Calculated properties

- Li5Ni3Mn2O10 (P-1): r2SCAN+U DOS effective mass m_d* of the conduction band 11 m_e, effective density of states at the conduction band edge at room temperature 9.2e+20 cm^-3, E(next same-spin CB) − E(lowest CB) 1.46 eV, m_h* 5.6 m_e, density-of-states mass m_d* for holes 9.9 m_e, effective density of states in the valence band at room temperature 7.8e+20 cm^-3
- HgCd4Se5 (R3m): r2SCAN+rVV10 DOS effective mass m_d* of the conduction band 0.061 m_e, effective density of states at the conduction band edge at room temperature 3.8e+17 cm^-3, ΔE to next CB 1.23 eV, m_h* 0.94 m_e, density-of-states mass m_d* for holes 1.8 m_e, effective density of states in the valence band at room temperature 5.9e+19 cm^-3
- K2Mn(SeO4)2·2H2O (P-1): r2SCAN+U DOS effective mass m_d* of the conduction band 0.57 m_e, effective density of states at the conduction band edge at room temperature 1.1e+19 cm^-3, E(next same-spin CB) − E(lowest CB) 1.12 eV, m_h* 43 m_e, density-of-states mass m_d* for holes 18 m_e, effective density of states in the valence band at room temperature 1.9e+21 cm^-3
- CuCrTaO6 (P42nm): r2SCAN+U DOS effective mass m_d* of the conduction band 0.49 m_e, effective density of states at the conduction band edge at room temperature 8.6e+18 cm^-3, E(next same-spin CB) − E(lowest CB) 0.10 eV, ΔE from CBM to opposite-spin CBM 1.94 eV, m_h* 2.5 m_e, density-of-states mass m_d* for holes 3.2 m_e
- Ge3Sb2O9 (P63/m): r2SCAN+rVV10 DOS effective mass m_d* of the conduction band 2.2 m_e, effective density of states at the conduction band edge at room temperature 8e+19 cm^-3, ΔE to next CB 0.52 eV, m_h* 1.6 m_e, density-of-states mass m_d* for holes 1.6 m_e, effective density of states in the valence band at room temperature 5.2e+19 cm^-3
- CsTiCl5 (Imm2): r2SCAN+rVV10 DOS effective mass m_d* of the conduction band 19 m_e, effective density of states at the conduction band edge at room temperature 2.1e+21 cm^-3, ΔE to next CB 0.00 eV, m_h* 3.8 m_e, density-of-states mass m_d* for holes 4.4 m_e, effective density of states in the valence band at room temperature 2.3e+20 cm^-3
- RhGeTe (P21): r2SCAN DOS effective mass m_d* of the conduction band 1.3 m_e, effective density of states at the conduction band edge at room temperature 3.7e+19 cm^-3, ΔE to next CB 0.31 eV, m_h* 0.53 m_e, density-of-states mass m_d* for holes 1.3 m_e, effective density of states in the valence band at room temperature 3.9e+19 cm^-3
- monoclinic magnesium tungstate: r2SCAN DOS effective mass m_d* of the conduction band 2.8 m_e, effective density of states at the conduction band edge at room temperature 1.2e+20 cm^-3, ΔE to next CB 0.32 eV, m_h* 3.4 m_e, density-of-states mass m_d* for holes 7.3 m_e, effective density of states in the valence band at room temperature 4.9e+20 cm^-3
- Ba11Os4O24 (I41/a): r2SCAN DOS effective mass m_d* of the conduction band 6.6 m_e, effective density of states at the conduction band edge at room temperature 4.2e+20 cm^-3, E(next same-spin CB) − E(lowest CB) 0.00 eV, m_h* 20 m_e, density-of-states mass m_d* for holes 13 m_e, effective density of states in the valence band at room temperature 1.2e+21 cm^-3
- La3AcZr4O14 (R-3m): r2SCAN DOS effective mass m_d* of the conduction band 1.1 m_e, effective density of states at the conduction band edge at room temperature 3e+19 cm^-3, ΔE to next CB 0.42 eV, m_h* 1.9 m_e, density-of-states mass m_d* for holes 3.6 m_e, effective density of states in the valence band at room temperature 1.7e+20 cm^-3
- C14H12CdN4OS2 (C2/c): r2SCAN+rVV10 DOS effective mass m_d* of the conduction band 2.3 m_e, effective density of states at the conduction band edge at room temperature 8.6e+19 cm^-3, ΔE to next CB 0.00 eV, m_h* 2.2 m_e, density-of-states mass m_d* for holes 3.2 m_e, effective density of states in the valence band at room temperature 1.4e+20 cm^-3
- BaLa2Se4 (I-42d): r2SCAN+rVV10 DOS effective mass m_d* of the conduction band 0.85 m_e, effective density of states at the conduction band edge at room temperature 2e+19 cm^-3, ΔE to next CB 0.00 eV, m_h* 1.0 m_e, density-of-states mass m_d* for holes 3.0 m_e, effective density of states in the valence band at room temperature 1.3e+20 cm^-3
- Y3IrO7 (P21/m): r2SCAN DOS effective mass m_d* of the conduction band 9.1 m_e, effective density of states at the conduction band edge at room temperature 6.9e+20 cm^-3, E(next same-spin CB) − E(lowest CB) 0.00 eV, m_h* 4.8 m_e, density-of-states mass m_d* for holes 7.6 m_e, effective density of states in the valence band at room temperature 5.2e+20 cm^-3
- K3Bi2PuTe6 (C2/m): r2SCAN+rVV10 DOS effective mass m_d* of the conduction band 12 m_e, effective density of states at the conduction band edge at room temperature 1.1e+21 cm^-3, E(next same-spin CB) − E(lowest CB) 0.00 eV, density-of-states mass m_d* for holes 19 m_e, effective density of states in the valence band at room temperature 2.1e+21 cm^-3, splitting between the top valence band and the next same-spin band 0.11 eV
- Tl2InAlF6 (R-3): r2SCAN DOS effective mass m_d* of the conduction band 1.9 m_e, effective density of states at the conduction band edge at room temperature 6.5e+19 cm^-3, ΔE to next CB 0.73 eV, m_h* 2.2 m_e, density-of-states mass m_d* for holes 2.0 m_e, effective density of states in the valence band at room temperature 7.2e+19 cm^-3
- La2PdInO6 (P21/c): r2SCAN DOS effective mass m_d* of the conduction band 1.8 m_e, effective density of states at the conduction band edge at room temperature 5.9e+19 cm^-3, E(next same-spin CB) − E(lowest CB) 0.32 eV, m_h* 11 m_e, density-of-states mass m_d* for holes 13 m_e, effective density of states in the valence band at room temperature 1.2e+21 cm^-3